DFT results

intermetallic TiAl (space group Pmma, orthorhombic), (010)-oriented surface, 17.4 Å thick film | AM05 | computed E_gap 0.00 eV; vs lab value: bulk TiAl (phase not stated): band gap = 0 eV (metallic, no gap)
calcium nickel fluoride (CaNi₂F₆) (space group C2/m, monoclinic) | DD-RSH-CAM | computed E_gap 11.21 eV
intermetallic TaRh₂Al (space group P4/mmm, tetragonal), (110)-oriented surface, 4.1 Å thick film | DFT-HSE06 | computed E_gap 0.00 eV
intermetallic MgHfZn, (100)-oriented film, ~8 Å thick, outermost Mg replaced by Ca | WC | computed E_gap 0.00 eV
FeZn2 (space group Cmcm), (110) surface, 10.2 Å film | DFT-HSE06 | computed E_gap 0.00 eV
BiCaO₂I (space group Cmcm, orthorhombic), (110)-oriented surface, 10.5 Å thick film | HSE12 | computed E_gap 4.40 eV
zirconium vanadium nitride (Zr₂VN₂) (space group C2/m, monoclinic), (110)-oriented surface, 12.3 Å thick film | PBEsol+DMFT | computed E_gap 0.00 eV
CdZnS2 (space group Pna21), (100) surface, 10.2 Å film | DFT-HSE06 | computed E_gap 2.82 eV
intermetallic Hf₂MoZn₂ (space group Cmmm, orthorhombic), (100)-oriented surface, 3.6 Å thick film | r2SCAN+SOC | computed E_gap 0.00 eV
V2WMo2 (space group R-3m), (0001) surface, 13.3 Å film | MS-B86bl | computed E_gap 0.00 eV
IrSiTe (space group P2₁/c, monoclinic), (100)-oriented surface, 11.5 Å thick film | revTPSS | computed E_gap 0.35 eV
rubidium yttrium indium iodide (RbYIn₂I₆) (space group R3, rhombohedral) | LDA (VWN) | computed E_gap 2.37 eV
intermetallic Mg₂RhAu (space group P4/mmm, tetragonal) | HISS+SOC | computed E_gap 0.00 eV
thallium indium sulfide (Tl₅InS₄) (space group C2/m, monoclinic), two-dimensional structure, layer count 2 | HSEsol | computed E_gap 1.09 eV
HfGeS (space group P4/nmm, tetragonal), (100)-oriented surface, 9.0 Å thick film | DFT-PBEsol | computed E_gap 0.00 eV
BiRhBr6 (space group C2), sheet, 3 layers | HSE06+D3 | computed E_gap 2.55 eV
strontium magnesium zinc germanide (SrMgZn₂Ge₂), (11-20)-oriented film, approximately 9 Å thick, indexed in the unit cell of the ordered structure | DFT-r2SCAN (remark: doubtful: so small a gap may close between the k-points) | computed E_gap 0.05 eV
Sn₂GeSi₂ (space group C2/m, monoclinic), (110)-oriented surface, hydrogen-terminated film, 8.2 Å thick | HSEsol | computed E_gap 1.92 eV
AgBS2, (100) film, about 13 Å thick (on the ordered crystal's own axes) | PBEsol+D3(BJ) | computed E_gap 1.43 eV
GaIn₃PSb₃ (space group R3m, rhombohedral) | DFT-HSE06 | computed E_gap 0.00 eV
ZnHgSeTe (space group P3m1, trigonal), (11-20)-oriented surface, 10.7 Å thick film | HISS | computed E_gap 1.72 eV
strontium titanium tin oxide (Sr₂TiSnO₆) (space group Fm-3m, cubic) | DFT (LDA) | computed E_gap 3.09 eV
As₂S₂O (space group C2, monoclinic) | HSE06+D3(BJ) | computed E_gap 2.14 eV
TaMoB (space group Cmcm) | DFT-HSE06 | computed E_gap 0.00 eV
MgK₂H₃F (space group Immm, orthorhombic), (010)-oriented surface, 10.1 Å thick film | DFT-HSE06 | computed E_gap 3.30 eV
intermetallic NiCu₃ (space group I4/mmm, tetragonal), (100)-oriented surface, 7.1 Å thick film | WC | computed E_gap 0.00 eV; vs lab value: bulk Cu0.75Ni0.25 (alloy, Fm-3m): band gap = 0 eV (metallic, no gap)
mercury zinc selenide (HgZnSe₂) (space group Cm, monoclinic), (010)-oriented surface, 8.3 Å thick film | DFT-HSE06 | computed E_gap 1.87 eV
intermetallic Pd₄CuAl₃ (space group P4/mmm, tetragonal), (110)-oriented surface, 10.7 Å thick film | DFT-PBEsol | computed E_gap 0.00 eV
Na3Ba3As2Bi, (10-10) film, about 7 Å thick (on the ordered crystal's own axes), with Sr for the outermost Ba | DFT-HSE06 | computed E_gap 0.47 eV
copper hydride (CuH) (space group P6₃mc, hexagonal), (11-20)-oriented surface, 8.5 Å thick film | DFT-HSE06 | computed E_gap 1.76 eV
titanium telluride (Ti₂Te) (space group C2/m, monoclinic), (100)-oriented surface, 14.1 Å thick film | v2-sregTM | computed E_gap 0.00 eV
C3N2H4I (space group C2/m), sheet, 1 layer | HSE06+D3 | computed E_gap 3.70 eV